ionizing collision of an electron with a free WH$_{4}$ molecule producing WH$_{3}$ + H⁺ + 2e / CCSD(T)//ωB97X-D3(BJ) (remark: not checked against measurements) / thermochemical threshold E$_{th}$(0 K): 16.51 eV
gas-phase dissociative ionization e⁻ + Al(SiMe3)Cl → AlCl + SiMe3⁺ + 2 e⁻ / CCSD(T)//ωB97X-D3(BJ) (remark: not checked against measurements) / thermochemical threshold E$_{th}$(0 K): 7.31 eV
gas-phase ion-pair formation e⁻ + n-C3F7OCH3 → CF3CF2CF2OCH2⁺ + H⁻ + e⁻, parent molecule: heptafluoropropyl methyl ether / r2SCAN-D4//ωB97X-D3(BJ) (remark: not checked against measurements) / thermochemical threshold E$_{th}$(0 K): 11.54 eV
gas-phase dissociative ionization e⁻ + NiCl2(OMe2) → NiCl2 + Me2O⁺ + 2 e⁻ / PBE0-D3(BJ)//ωB97X-D3(BJ) (remark: not checked against measurements) / thermochemical threshold E$_{th}$(0 K): 10.43 eV